At the DFT-r2SCAN level, TmZr2Pb in #63 (remark: 4f moments left out) shows a net magnetic moment of 0.0 μB/atom. According to DFT-HSE06, LuBiS3 in #161 has a net magnetic moment of 0.0 μB/atom. According to DFT-r2SCAN, LaCoSb2 in #129 has a net magnetic moment of 0.0 μB/atom. At the r²SCAN+rVV10 level, Zn5In2Te8 in #119 shows a net magnetic moment of 0.0 μB/atom. At the vdW-DF3-opt2 level, Ba2Hg in I4/mmm shows a net magnetic moment of 0.0 μB/atom. According to r²SCAN+rVV10, LiPrIn2 in #225 (remark: 4f moments left out) has a net magnetic moment of 0.0 μB/atom. According to r²SCAN+rVV10, 16H polytype of CdI2 in P63mc has a net magnetic moment of 0.0 μB/atom. According to DFT-HSE06, ZnMn2O4 in #141 has a net magnetic moment of 0.0 μB/atom.